Calculated properties

According to PBE, Ag6Cl5I (Cmmm) has an average electron effective mass of 0.24 m_e.

According to AM05, HfSi7C8 (P3m1) has an average electron effective mass of 1.24 m_e.

At the PBE level, TaNbO5 (Pm) (-0.75% uniaxial strain along [100]) (remark: doubtful) shows an average electron effective mass of 0.55 m_e.

At the r²SCAN level, In2AlGaS6 (P1) shows an average electron effective mass of 0.30 m_e.

According to SCAN, Sn2ZrTiO6 (R3m) (remark: doubtful) has an average electron effective mass of 1.49 m_e.

According to r²SCAN, SbScAl2O6 (R3) has an average electron effective mass of 0.80 m_e.

According to PBEsol, Cd2ZnSe3 (P3m1) (-0.75% biaxial strain in the (11-20) plane) has an average electron effective mass of 0.06 m_e.

At the LDA (VWN) level, SnGeO2 (P4/nmm) (+1.6% biaxial strain in the (001) plane, other dimensions held) shows an average electron effective mass of 0.30 m_e.

According to LDA, Zn2SSe (P3m1) (+1.6% biaxial strain in the (0001) plane) has an average electron effective mass of 0.12 m_e.

According to LDA, Na3AsSe3 (P2_13) (+1.2% biaxial strain in the (001) plane) has an average electron effective mass of 2.80 m_e.

At the LDA level, In5ScN6 (P31m) shows an average electron effective mass of 0.14 m_e.

According to r²SCAN, ZrGeSiO6 (P2) has an average electron effective mass of 0.69 m_e.

According to revTPSS, a freestanding sheet of Ga2SeS (+2% uniaxial strain along a shortest lattice vector, other dimensions held) has an average electron effective mass of 0.19 m_e.

At the LDA level, GeSiO4 (C2) (+0.8% biaxial strain in the (001) plane) shows an average electron effective mass of 0.55 m_e.

According to PBEsol, a freestanding sheet of WMoS2Te2 has an average electron effective mass of 0.49 m_e.

According to PBEsol, Sc3GaAlN5 (I4mm) (remark: doubtful: the gap is so narrow that the bands may be inverted) has an average electron effective mass of 0.20 m_e.